| Compound | Space group | Case | measured | Method | Remark | Formation energy per atom [eV/atom] |
|---|---|---|---|---|---|---|
| FeNbSe4 | - | sheet | - | PBE | doubtful: it includes the strain energy of another functional's geometry | -0.55 |
| Mn4Ga3Al | Pmmm | - | - | rSCAN | doubtful: it includes the strain energy of another functional's geometry | -0.24 |
| ZrTiSiGe | Pm | - | - | PBE | doubtful: it includes the strain energy of another functional's geometry | -0.72 |
| NiGeAs | F-43m | - | - | PBE | - | -0.11 |
| ScAl3C3 | P63/mmc | - | - | PET-MAD-S 1.6 (machine-learned potential) | - | -0.53 |
| GeCO4 | F-43m | - | - | r2SCAN | - | -1.05 |
| Li2MnV2O7 | Cmcm | - | - | PBE+U | - | -2.27 |
| In3Al2P2As3 | R3m | - | - | LDA | - | -0.32 |
| GaAlB2N4 | P3m1 | - | - | SevenNet-0 (machine-learned potential) | - | -0.75 |
| FeSi | F-43m | - | FeSi (P213): formation enthalpy -19.2 kcal/mol (298 K, listed as formation energy) | PET-OMat-S (machine-learned potential) | - | 0.71 |
| GeGaInSe4 | I-4m2 | - | - | PBEsol | - | -0.30 |
| CdHg5Te6 | C2 | - | - | r²SCAN+D4 | doubtful: it includes the strain energy of another functional's geometry | -0.19 |